tungsten on the indium site near the interface of a-HfO2 on a-In3GaZn2O8, 1.3 Å into the a-In3GaZn2O8 from interface 1
functional: HISS
remark: one site in one model; shallow levels aren't counted; includes a wider rearrangement of the stack
stable charge state at the VBM of amorphous In3GaZn2O8: 3 e
q at EF = E_CBM of amorphous In3GaZn2O8: 0.00 e